Computed values

Within DFT (r2SCAN), Ca₈VGe₂O₁₄ [No. 5] is found to have a maximum site-projected spin moment of 0.930 μB.